Calculated properties

(1 0 1)-oriented intermetallic TiNb4Mo5 surface in P4/mmm, slab thickness = 12.5 Å by DFT-r2SCAN => mean distance to the nearest neighbour 2.658 Å, distance between the film's outermost nuclei 11.63 Å, shortest distance between two atoms 2.401 Å